Compound; Symmetry; Case; Functional; Electron work function [eV]; measured
rhombohedral Sb; R-3m, no. 166; (11-20) face; r2SCAN+D4; 4.57; Sb (R-3m): work function 4.56 eV (approximate, photoelectric threshold)
Pd3Pb; Pm-3m; (211) surface; r²SCAN; 4.39; -
HfCuSiAs; P4/nmm, no. 129; (113) face; r2SCAN+rVV10; 4.55; -
Zr2Si; I4/mcm, no. 140; (112) face; r²SCAN; 3.26; -
ThHg3; P63/mmc, no. 194; (21-30) face; r²SCAN; 4.08; -
PtCd; P4/mmm; (110) surface; r²SCAN; 4.43; -
MgHf5N6; C2/m, no. 12; (10-1) face; r²SCAN; 1.83; -
NbMo; Cmmm, no. 65; (112) face; r²SCAN; 4.08; -